Computed values

PdMnTl2F6 (Fm-3m, cubic) was studied in r2SCAN+U, where its magnetic moment equals 0.30 μ_B/atom. Within r2SCAN+rVV10, SmSbTe (P4/nmm, tetragonal) (remark: 4f moments left out) is found to have a magnetic moment of 0.00 μ_B/atom. Within DFT-r2SCAN, Sc2NiPtP2 (Pmc21) is found to have a magnetic moment of 0.00 μ_B/atom. AgRb2AsSe4 (I-42m, tetragonal) was studied in r2SCAN+rVV10, where its magnetic moment equals 0.00 μ_B/atom. Within DFT-r2SCAN, AgLaBaS3 (Cmcm, orthorhombic) is found to have a magnetic moment of 0.00 μ_B/atom. Within r2SCAN+D4, SeBrF (P21) is found to have a magnetic moment of 0.00 μ_B/atom. Within DFT-PBEsol, FeYH3 (Cmcm, orthorhombic) (remark: the magnetic order is undecided) is found to have a magnetic moment of 0.00 μ_B/atom. GaMnAu2 (I4/mmm, tetragonal) was studied in DFT-r2SCAN, where its magnetic moment equals 0.00 μ_B/atom.